hexagonal NiMg5 [P-62m], neutral Mg vacancy defect (next to 10 Mg and 2 Ni), supercell size: 36 atoms, chemical potential limit: Ni-rich; PBEsol; formation energy 0.57 eV
orthorhombic Ta4Ca4SO13 [Pmma], long dopant–dopant distance; HSE06; shortest distance between the two S atoms 4.620 Å
tetragonal GaRhLa [P4/nmm], (100) surface, 10.7 Å thick film; HSE12s; calculated band gap 0.00 eV
MgPbSSe [P2/m], neutral Mg-on-Pb antisite (next to 2 S and 4 Se), 32-atom cell, from the pure elements; LAK (remark: doubtful: it includes the strain energy of another functional's geometry); formation energy -1.49 eV
monoclinic Al8C2S7O [Cm]; AM05 (remark: doubtful: it includes the strain energy of another functional's geometry); formation energy -0.85 eV/atom
monoclinic PtNiNa4Se4 [Cm]; r2SCAN; shear modulus (Hill average) 15.73 GPa; Young's modulus (Hill average) 41.47 GPa; highest zone-centre vibration of the computed cell 274.7 cm⁻¹; energy of mixing from Na2PtSe2 and Na2NiSe2 in the Cmc21 structure 5.991 meV/atom; Poisson's ratio (Hill average) 0.318; longitudinal speed of sound in a polycrystal 3.434 km/s
Sc6Zn6SnSi2 [C2/m]; WC; calculated band gap 0.00 eV
monoclinic Ni6Fe5Mn [C2/m], (100) surface, 12.2 Å thick film; PBEsol; mean distance to the nearest neighbour 2.443 Å; distance between the film's outermost nuclei 10.18 Å; shortest distance between two atoms 2.434 Å
CuNiSr2, (10-10) film, ~7 Å thick, indexed on the ordered crystal's axes; PBEsol; lattice constant a 4.156 Å; lattice constant b 15.41 Å; mean distance to the nearest neighbour 2.645 Å; height between the outermost atoms 5.970 Å
L1₂-ordered AgPd3, (111) surface, 6.8 Å thick film; r2SCAN+SOC; calculated band gap 0.00 eV
monoclinic SnHgCu2S3Te [Cm]; PBEsol; density of states within about 0.4 eV of the Fermi level 0.144 states/eV per atom
NiPS [Pca21]; LDA (remark: doubtful: it includes the strain energy of another functional's geometry); formation energy -0.52 eV/atom
BeZnTe2 [Pna21]; HSE12; calculated band gap 2.99 eV
tetragonal ordered Sc0.75In0.25N [I4/mmm], substitutional C impurity at the N site (next to 2 In and 4 Sc), x_C = 12.5%; r2SCAN (remark: doubtful: the moment doesn't fit the electron count, so bands are partly filled on this k-mesh); net spin moment of the cell 0.525 μB; largest spin moment on one atom 0.143 μB
monoclinic Ga4In2Te5Se [Cm], sheet, thickness 1 layer; HSE06+D3(BJ) (remark: doubtful); electron affinity 3.36 eV
cubic Al16Rh7Ti6 [Fm-3m], neutral Ti vacancy defect, 29-atom supercell; r2SCAN+rVV10; density of states within about 0.4 eV of the Fermi level 0.562 states/eV per atom
orthorhombic Pb3O4 [Pbam], substitutional Nb impurity at the Pb site (site 1 of 2), substitution level 1/12; r2SCAN (remark: doubtful); net spin moment of the cell 0.500 μB; largest spin moment on one atom 0.107 μB
C40 CrSi2 [P6_222], substitutional Cl impurity at the Cr site, substitution level 1/9; PBEsol; calculated gap between filled and empty levels 0.000 eV
cubic PtSrBa [F-43m], substitutional Cu impurity at the Pt site, substitution level 1/8; GAM (remark: doubtful); net spin moment of the cell 0.184 μB; largest spin moment on one atom 0.002 μB
Y2NiF8 [C2/m], (001) surface, 8.6 Å film; PBEsol+U; ionization energy 6.89 eV
Cs4Li4Se3S [Cm]; WC (remark: doubtful: it includes the strain energy of another functional's geometry); formation energy -1.14 eV/atom
monoclinic ordered Ge0.6Si0.4 [C2/c], neutral interstitial Ge, supercell size: 50 atoms, chemical potential limit: Ge-rich; PBEsol (remark: doubtful); formation energy 3.27 eV
tetragonal Pd6CoFe [P4/mmm], substitutional Ni impurity at the Co site, substitution level 1/4; PET-OMat-S (machine-learned potential); substitution energy -0.13 eV
rhombohedral SnCaGeP2 [R3m]; LAK; onset of strong absorption (10 per μm) 0.982 eV; reflectance at 589 nm 42.31 %; extinction coefficient at 589 nm 1.501; refractive index at 193 nm 0.647; extinction coefficient at 193 nm 2.370
La3GaAl4O12 [Cm]; PBEsol; elastic Debye temperature 464.6 K
tetragonal Sn2Co [I4/mcm], substitutional Bi impurity at the Co site, substitution level 1/8; r2SCAN; lattice constant a 6.445 Å; lattice constant c 5.665 Å; mean distance from the doped site to its 10 nearest neighbours 3.016 Å; change in volume per atom 8.851 %
monoclinic Sn2CuSb3 [Cc], substitutional Pb impurity at the Sn site (site 2 of 2), substitution level 1/12; PBEsol; substitution energy 0.38 eV
tetragonal NiCuTl2F6 [P4/mmm], neutral F vacancy defect (next to 1 Cu and 1 Ni), vs. pure elements, 30 atoms/cell; r2SCAN (remark: not the ground state); formation energy 3.21 eV
tetragonal Al3Zr12Mg [P4/mmm], substitutional Ge impurity at the Al site (site 1 of 2), substitution level 1/6; r2SCAN+rVV10; density of states within about 0.4 eV of the Fermi level 0.861 states/eV per atom
cubic OsYRa2O6 [Fm-3m], substitutional Ba impurity at the Ra site, substitution level 1/8; MS0 (remark: not the ground state; doubtful: it includes the strain energy of another functional's geometry); substitution energy -0.39 eV
monoclinic Rh5VTi6 [C2/m], substitutional Ni impurity at the Rh site (next to 4 Rh, 8 Ti and 2 V), substitution level 1/15; PBEsol; substitution energy 0.92 eV
tetragonal Tl2PdBr2Cl4 [I4/mmm], substitutional Zn impurity at the Tl site, substitution level 1/8; r2SCAN; substitution energy 1.27 eV